[LDA+U] rubidium chromium hydride (Rb₃CrH₆) in I4/mmm, No. 139: cell volume per atom = 16 Å³/atom
[PBE+D3(BJ)] scandium selenide (Sc₂Se₃) in R-3m, No. 166: elastic tensor component C33 = 54.34 GPa, elastic tensor component C44 = 13.78 GPa, Hill-averaged Poisson ratio = 0.247
[PBE] Ga4NP3 in P-4m2, +6.75% shear strain between [100] and [001]: average distance from each atom to its closest neighbor = 2.232 Å, d_min(P–first shell) = 2.312 Å, distance from phosphorus to the furthest atom in its first coordination sphere = 2.385 Å
[PBEsol] Cd₂O₆SiSn in R3, No. 146, -2.4% biaxial strain in the (10-10) plane: average in-plane stress (tensile positive) = -6.187 GPa